Crystal; Functional; ΔE_ads(O, θ = 1/4 ML) [eV]; Differential O adsorption energy from 1/4 to 1/2 ML [eV]; O adsorption energy (θ = 1/2 → 1 ML) [eV]; Work function at 1/4 ML relative to the clean surface [eV]
+1.4%-strained scandium (0001) surface with adsorbed O atoms; HSE06; -6.84; -6.74; -6.61; -0.23